DFT results

[PET-OMat-S (machine-learned potential)] orthorhombic In2Al2AsPBi2 (Cmm2): V/N = 30.4 Å3/atom
[AM05] rhombohedral CoNiSi4 (R-3m), neutral Co antisite on the Ni site (Co_Ni), supercell size: 24 atoms, reference: pure elements (remark: doubtful: it includes the strain energy of another functional's geometry): ΔE_f = -0.31 eV